DFT results

Compound; Space group; Method; Result
V5O12; C2; HSE; calculated smallest valence-to-conduction band separation at the same k-point 2.03 eV
NiZnTl2F6; P4/mmm; r²SCAN+U; conduction-band effective mass 0.95 m0
UBaRbO4; I4mm; r²SCAN+U; "n-type DOS effective mass 4.9 m0; effective conduction band density of states (300 K) 2.7e+20 cm^-3; separation between the lowest conduction band and the next one of the same spin 0.00 eV; hole density-of-states effective mass 32 m0; effective valence band density of states (300 K) 4.5e+21 cm^-3; VB1–VB2 splitting in the spin channel of the VBM 1.15 eV"
Ti2VIr3; Pmmm; r²SCAN; "n(Ti 3d) per atom summed over filled states 2.8; normalized first moment of the occupied Ti 3d projected density of states about E_F -2.71 eV; n(V 3d) per atom summed over filled states 3.8; normalized first moment of the occupied V 3d projected density of states about E_F -2.61 eV; n(Ir 5d) per atom summed over filled states 7.9; normalized first moment of the occupied Ir 5d projected density of states about E_F -3.63 eV"
Au2Cu3Ni2; C2/m; r²SCAN; "V_zz at the Ni nucleus -3.37 ×10²¹ V/m²; (V_xx − V_yy)/V_zz at the Ni site 0.02; magnitude of C_Q(Ni) 13.2 MHz; max. NQR freq. (Ni) 6.59 MHz"
K3YB2O6; P-3m1; r²SCAN; volume per atom 15.0 Å^3/atom
CrBaNaH6; F-43m; r²SCAN; "n(Ba 5p) per atom summed over filled states 6.0; occupied Ba 5p band center relative to the valence band maximum -11.24 eV; n(Cr 3d) per atom summed over filled states 4.9; occupied Cr 3d band center relative to the valence band maximum -0.66 eV; n(H 1s) per atom summed over filled states 1.4; occupied H 1s band center relative to the valence band maximum -1.58 eV"
Zn5CuNi; P4/mmm; r²SCAN; "real relative permittivity (n² − k²) at 633 nm -11; imaginary part of the dielectric function at 633 nm 8.7"
C24H28O11S2; C2; r²SCAN+rVV10 shifted to the HSE06 gap; "zero-frequency electronic refractive index 1.65; electronic dielectric constant 2.72; RI at 589 nm 1.68; optical anisotropy Δn in the long-wavelength limit 0.148; birefringence Δn at 589 nm 0.169; V_d 34"
BiAu2Pd5; I4/mmm; r²SCAN; "n(Pd 4d) per atom summed over filled states 9.4; normalized first moment of the occupied Pd 4d projected density of states about E_F -2.59 eV; n(Au 5d) per atom summed over filled states 9.7; normalized first moment of the occupied Au 5d projected density of states about E_F -4.11 eV; n(Bi 6s) per atom summed over filled states 1.7; normalized first moment of the occupied Bi 6s projected density of states about E_F -11.60 eV"
CoPaGeH; P-6m2; r²SCAN; density of states at the Fermi energy including spin-orbit interaction 0.34 per eV per atom
Al4ScLa; R-3m; r²SCAN; "absorptive part of the interband relative permittivity at 3 eV 20; absorptive part of the interband relative permittivity at 5 eV 8.8"
AlZr2Sc3; Cmmm; r²SCAN; "free-carrier plasma energy without interband screening 2.55 eV; smallest eigenvalue of the unscreened plasma frequency tensor 2.33 eV; first (lowest) plasmon energy 6.27 eV; plasmonic quality factor −ε_1/ε_2 at 633 nm 0.33; solar absorptance α_s (opaque) 39 %; luminous transmittance of a 10 nm thick film 26 %"
Rh3PdSn4; Pm; r²SCAN; "absorptive part of the interband relative permittivity at 0.5 eV 20; absorptive part of the interband relative permittivity at 0.75 eV 19; absorptive part of the interband relative permittivity at 1 eV 27; absorptive part of the interband relative permittivity at 1.25 eV 28; absorptive part of the interband relative permittivity at 1.5 eV 21; absorptive part of the interband relative permittivity at 2 eV 18"
Al4Ga3CuBa2; P-4m2; r²SCAN; "Drude plasma frequency 3.55 eV; r.m.s. Fermi speed 5.57 ×10⁵ m/s; product of electrical resistivity ρ and carrier mean free path λ 23.5 ×10⁻¹⁶ Ω m²; lowest free-carrier plasma energy 2.39 eV; largest intraband plasma frequency 4.01 eV; electrical resistivity times electron mean free path (ρ·λ) for transport along the best axis 18.8 ×10⁻¹⁶ Ω m²"
NbAlCa2O6; C2/m; r²SCAN; "average Bader charge of Ca 1.61 e; average Bader charge of Al 2.60 e; average Bader charge of Nb 2.85 e; average Bader charge of O -1.44 e"
Al2Pt6Ni; Fmmm; r²SCAN; volume per atom 14.2 Å^3/atom
In3PdSr; Pnma; r²SCAN; "shortest Pd–In distance 2.69 Å; shortest Sr–In distance 3.38 Å"
Tl2GeCl2F4; C2/m; r²SCAN+rVV10; "m_e* along [10−1] 0.47 m0; electron effective mass m_e* along the b direction 1.1 m0; electron effective mass at 25° from the normal to the ab plane 1.8 m0"
Ga2Mn6CN; Fm-3m; r²SCAN; "C_abs/V of a small sphere in water (400–700 nm) 13 μm²/μm³; C_abs/V of a small sphere in water (700–1350 nm) 4.7 μm²/μm³"
VCaK2F6; Fm-3m; HSE; calculated energy band gap 3.04 eV
Y3Au2Zn2Si4; Immm; r²SCAN; "C_abs/V of a small sphere in water (400–700 nm) 14 μm²/μm³; C_abs/V of a small sphere in water (700–1350 nm) 6.9 μm²/μm³"
Ga7Ta3; C2/m; r²SCAN; "average Bader volume of Ta 16.4 Å³; average Bader volume of Ga 15.6 Å³"
Al16Fe3La4; P4/mmm; r²SCAN; "modulus of rigidity (G) 60.7 GPa; Young's modulus 144 GPa; Poisson's ratio σ 0.19; D_calc 4.28 g/cc; bulk modulus (K) 76.2 GPa; universal anisotropy index A^U 0.05"